Calculated properties

Pt2CuLi (space group #47) was studied in PBEsol, where its formation energy from the elements equals -0.26 eV atom⁻¹.
Within BEEF-vdW, CaMg2Ga4 (space group #139) is found to have a formation energy from the elements of -0.24 eV atom⁻¹.
Within HSE06, BaCuZnIn (space group #160) (remark: doubtful: it includes the strain energy of another functional's geometry) is found to have a formation energy from the elements of -0.22 eV atom⁻¹.
Within HSE06, CdPtNiPb (space group #216) is found to have a formation energy from the elements of -0.07 eV atom⁻¹.
Cs2SrCd2S4 (space group #12) was studied in r2SCAN, where its formation energy from the elements equals -1.43 eV atom⁻¹.
Y5SbAs4 (space group #71) was studied in HSE06, where its formation energy from the elements equals -1.71 eV atom⁻¹.
Within r2SCAN, Ba4SSe3 (space group #166) is found to have a formation energy from the elements of -2.40 eV atom⁻¹.
Gd2In2Se5S (space group Cm) was studied in rVV10, where its formation energy from the elements equals -1.17 eV atom⁻¹.
La2TeSeH2 (space group #187) was studied in PBEsol, where its formation energy from the elements equals -1.43 eV atom⁻¹.
TiWSeTe3 (space group #156) was studied in LDA, where its formation energy from the elements equals -0.44 eV atom⁻¹.
RbNaMg2P2 (space group #99) was studied in PET-MAD-S 1.6 (machine-learned potential), where its formation energy from the elements equals -0.75 eV atom⁻¹.
Within AM05, Co4GaAl2Sn (space group #47) (remark: doubtful: it includes the strain energy of another functional's geometry) is found to have a formation energy from the elements of -0.36 eV atom⁻¹.
Within LDA, SrYCuSe3 (space group Cmcm) (remark: doubtful: it includes the strain energy of another functional's geometry) is found to have a formation energy from the elements of -1.59 eV atom⁻¹.
Within HSE06, CsAg2Bi (space group Pmmn) is found to have a formation energy from the elements of -0.22 eV atom⁻¹.
Within LDA, Ga4NP3 (space group #38) is found to have a formation energy from the elements of -0.33 eV atom⁻¹.
Within optB86b-vdW, MgZrIrNi (space group F-43m) is found to have a formation energy from the elements of -0.58 eV atom⁻¹.
Within optB88-vdW, IrRhAl4 (space group C2/m) is found to have a formation energy from the elements of -0.74 eV atom⁻¹.
Zn4SSeTe2 (space group #160) was studied in r2SCAN, where its formation energy from the elements equals -0.69 eV atom⁻¹.
Ga3NSbAs (space group #9) was studied in r2SCAN, where its formation energy from the elements equals -0.19 eV atom⁻¹.
Within WC, CsInS2 (space group #119) (remark: doubtful: it includes the strain energy of another functional's geometry) is found to have a formation energy from the elements of -0.94 eV atom⁻¹.
Within HSE06, MgHg2BeTe4 (space group #115) is found to have a formation energy from the elements of -0.47 eV atom⁻¹.
Within PBEsol, Mg3Cd3S4Se2 (space group P4mm) is found to have a formation energy from the elements of -0.94 eV atom⁻¹.
Within PET-OMAD-S (machine-learned potential), Pd3Si2 (space group #164) is found to have a formation energy from the elements of -0.54 eV atom⁻¹.
Within PBEsol, Mg4SnGeO8 (space group #216) is found to have a formation energy from the elements of -2.34 eV atom⁻¹.